Calculated properties

1. Ni3PtAu4 (space group R-3m, #166): EAM (force field) θD from elastic constants 218.7 K